First-principles data

Formula, Space group, System, Functional, Result
cubic Ni₇Ru, "Fm3̄m, no. 225", "Ir_Ru center, 1 in every 4 substituted", r²SCAN, a-axis lattice constant 7.086 angstrom; mean dopant-site bond length (CN = 12) 2.510 angstrom; ΔV/V (per-atom volumes) 0.083 %
tetragonal Al₂AuZr, "P4/mmm, no. 123", "Pd_Au center, 1 in every 8 substituted", r²SCAN, a-axis lattice constant 4.169 angstrom; c 3.985 angstrom; mean dopant-site bond length (CN = 12) 2.874 angstrom; ΔV/V (per-atom volumes) -0.387 %
orthorhombic Ga₄PdPt₃Y₂, "C222, no. 21", "Al_Ga center (site 2 of 3), 1 in every 12 substituted", r²SCAN, a-axis lattice constant 5.837 angstrom; cell length b 5.848 angstrom; c 10.71 angstrom; mean dopant-site bond length (CN = 4) 2.525 angstrom; ΔV/V (per-atom volumes) -0.070 %
cubic barium hexaboride, "Pm3̄m, no. 221", "Sr_Ba center, 1 in every 4 substituted", r²SCAN, a-axis lattice constant 4.250 angstrom; mean dopant-site bond length (CN = 24) 3.127 angstrom; ΔV/V (per-atom volumes) -1.280 %